Computed values

[harmonic transition-state theory on optB88-vdW//rev-vdW-DF2] reaction Rh(cod)(Cp)* → Rh(cyclo[CH2CH2CHCHCH2CHCHCH])(Cp)* + H* on Rh(111) precovered with 5.1 H per nm², 1.57 nm² cell, cod: 1,5-cyclooctadiene (remark: the same calculation in rev-vdW-DF2 missed its lab check on clean surfaces' barriers; any barrier to entering the layer is left out; may be too fast, as any rise to the separated fragments isn't counted): log10 of the reactive sticking probability at 300 °C, assuming no blocking by the layer = 0.0
[harmonic transition-state theory on RPBE//rev-vdW-DF2] decomposition of adsorbed SiHI3 to adsorbed SiHI2 and adsorbed I on the silicon-terminated (10-11) face of hexagonal MoSi2 (remark: the saddle is mainly another motion than the bond's breaking; further bonds break past the saddle): log10 of the probability of reaction per surface impingement from the gas at 300 °C = -10.6
[harmonic transition-state theory on RPBE//rev-vdW-DF2] the reaction MoCp(CO)2(NO)* → Mo(CO)2(NO)* + (Cp)* on Mo(321) precovered with 1.8 (Cp) per nm², 1.67 nm² cell (remark: the barrier may be far too high, as the path may not begin at the reactant's lowest pose; may be too fast, as any rise to the separated fragments isn't counted): log10 of the reactive sticking probability at 300 °C, assuming no blocking by the layer = -6.2
[harmonic transition-state theory on optB88-vdW//rev-vdW-DF2] the reaction Ir(EtCp)(cod)* → Ir(cyclo[C(CHCH3)CHCHCHCH])(cod)* + H* on Ir(111) precovered with 1.2 (EtCp) per nm², 1.61 nm² cell, cod: 1,5-cyclooctadiene (remark: the same calculation in rev-vdW-DF2 missed its lab check on clean surfaces' barriers; the barrier may be too high, as the path starts above the reactants' lowest state; any barrier to entering the layer is left out; may be too fast, as any rise to the separated fragments isn't counted): log10 of the reactive sticking probability at 300 °C, assuming no blocking by the layer = -0.4
[harmonic transition-state theory on RPBE//rev-vdW-DF2] TiBr4* → TiBr3* + Br* on Si-terminated C54-TiSi2(111) with 10.3 Cl/nm² preadsorbed, 1.36 nm² cell (remark: the layer has a lower arrangement that the search missed; the saddle has no imaginary mode on a rigid slab; the surface itself rearranges; counts from the reactant's rearranged layer; the top may be too high, as its layer is in a higher form than the reactant's; may include a further rebuilding of the surface; may be too fast, as any rise to the separated fragments isn't counted): log10 of the reactive sticking probability at 300 °C, assuming no blocking by the layer = -23.6
[harmonic transition-state theory on optB88-vdW//rev-vdW-DF2] reaction AlH3(N(CH3)3)* → AlH3* + N(CH3)3* on Al/Ni-terminated NiAl(110) precovered with 6.4 Cl per nm², 0.94 nm² cell (remark: the same calculation in rev-vdW-DF2 missed its lab check on clean surfaces' barriers; the search may have missed a lower arrangement of the layer; only an estimate, as no saddle converged; may be too fast, as any rise to the separated fragments isn't counted): log10 of the reactive sticking probability at 300 °C, assuming no blocking by the layer = 0.0
[harmonic transition-state theory on RPBE//rev-vdW-DF2] reaction Cu(acac)2* → Cu(acac)* + acac* on Al-terminated θ-CuAl2(001) precovered with 1.6 CH3CH(CH2)CH3 per nm², 1.83 nm² cell, acac: acetylacetonate (remark: the surface itself rearranges; counts from the reactant's rearranged layer; no saddle, as the path falls straight to the products; may be too fast, as any rise to the separated fragments isn't counted): log10 of the reactive sticking probability at 300 °C, assuming no blocking by the layer = 0.0
[harmonic transition-state theory on rev-vdW-DF2] reaction Ru(acac)3* → Ru(CH3C(O)CHC(CH2)O)(acac)2* + H* on Ru(0001) precovered with 5.0 O per nm², 1.59 nm² cell, acac: acetylacetonate (remark: this method missed its lab check on clean surfaces' barriers; any barrier to entering the layer is left out; may be too fast, as any rise to the separated fragments isn't counted): log10 of the reactive sticking probability at 300 °C, assuming no blocking by the layer = 0.0
[harmonic transition-state theory on optB88-vdW//rev-vdW-DF2] *SiH2I2 → *SiH2I + *I on NbSi2(10-12) (Si-terminated) (remark: the same calculation in rev-vdW-DF2 missed its lab check on barriers; it probably has a faster way to split): log10 of the probability of reaction per surface impingement from the gas at 300 °C = 0.0
[harmonic transition-state theory on rev-vdW-DF2] the reaction SiI3OC(CH3)(CHC(CH3)(O))* → SiI2OC(CH3)(CHC(CH3)(O))* + I* on Co/Si-terminated CoSi(100) (remark: this method missed its lab check on barriers): log10 of the probability of reaction per surface impingement from the gas at 300 °C = 0.0
[harmonic transition-state theory on RPBE//rev-vdW-DF2] the reaction CoH(PF3)4* → CoH(PF3)3* + PF3* on Al/Co-terminated CoAl(110) (remark: only an estimate, as no saddle converged; a reactant or product has no intact minimum; further bonds break past the saddle): log10 of the probability of reaction per surface impingement from the gas at 300 °C = -25.1
[harmonic transition-state theory on rev-vdW-DF2] reaction SiH3Cl* → SiH2Cl* + H* on Si-terminated CoSi2(111) precovered with 5.4 SiCl per nm², 1.12 nm² cell (remark: this method missed its lab check on clean surfaces' barriers; any barrier to entering the layer is left out; DFT didn't follow the whole path): log10 of the reactive sticking probability at 300 °C, assuming no blocking by the layer = -5.7